Ge1 Se8 V4 in F-43m / DFT-LDA (remark: doubtful: the result may owe much to the strain of another method's geometry) / DOS near EF (about ±0.4 eV) 0.644 states/eV per atom / spin polarization around the Fermi energy 31.37 % / max. atomic spin moment ms 1.881 μB
HfPdSn in P63mc, neutral H interstitial, 36-atom cell / HSE / DOS near EF (about ±0.4 eV) 0.174 states/eV per atom
Ba2AuIn4Ge3 in P-4m2, neutral In-on-Ba antisite, 30-atom cell / HSE / DOS near EF (about ±0.4 eV) 0.319 states/eV per atom
Br1 Te1 Y1 in Pmmn, sheet, 1 ML / r2SCAN+rVV10 / VBM depth below vacuum 5.74 eV